First-principles data

formula	space group	functional	remark	formation energy per atom [eV atom⁻¹]
Sr2Pd4ZnPb3	P-4m2	WC	doubtful: it includes the strain energy of another functional's geometry	-0.48